Computed values

formula & space group & system & method & formation energy [eV] \\
\hline
MoWS$_3$Se & P3m1, No. 156 & neutral vacant molybdenum site (next to 6 S), 36-atom simulation cell, with respect to the elemental phases & r2SCAN+D3(BJ) & 7.10 \\